DFT results

Compound	System	Functional	Remark	Outward kinetic energy left to the SiF(NH)(NH2) once it has escaped (estimated after a recoil of 14.08 eV) [eV]	Outward kinetic energy left to the SiF(NH)(NH2) once it has escaped (estimated after a recoil of 15.36 eV) [eV]
β-Si3N4 (0001) face with 6.0 NH2 and 6.0 NH per nm², with HF then added at 0.7 per nm²	recoil ejection of SiF(NH2) from the surface, SiF(NH2) launched as a whole along the outward normal, its Si having 2 bonds to surface N and lying 1.57 Å below the outermost atom, 1.50 nm² surface cell, T = 0 K	r2SCAN molecular dynamics	not checked against measurements	1.00	2.52